Calculated properties

Sc on Ga's site next to a vacancy of Ga in wurtzite GaN [P63mc] (charge 0, spin 3/2, about Cs symmetry) was studied in DD-PBE0 on HSE06 geometries, where its total spin population on the Ga atoms equals -0.03 electrons, its total spin population on the N atoms equals 3.03 electrons and its total spin population on the Sc atoms equals 0.00 electrons.